Within one-shot HSE06 on r2SCAN+rVV10 orbitals and geometries, a vacuum-separated Hf₀.₅Zr₀.₅O₂ (010) slab containing 6 cation planes and constructed from the non-centrosymmetric orthorhombic structure (space group Pca2_1) (polar axis c, Hf and Zr in alternate planes, 2×1 cell, bare, doped with 2 N for O and 1 O vacancy per 53 Å² cell, dopants in the outermost cation layer) (remark: not checked against measurements) is found to have a reaction energy for N doping by NH₃ with H₂O given off of 2.466 eV per N.
Within r2SCAN+rVV10, a vacuum-separated HfO₂ (001) slab containing 6 cation planes and constructed from the non-centrosymmetric orthorhombic structure (space group Pca2_1) (polar axis c, 1×2 cell, with 2 × (OH⁻ added on the positive face and H⁺ added on the negative face), doped with 2 N for O and 1 O vacancy per 52 Å² cell, dopants in the middle layers) (remark: not checked against measurements; the doped film is only metastable; includes a rearrangement of a face) is found to have a reaction energy for N doping by NH₃ with H₂O given off of 3.084 eV per N.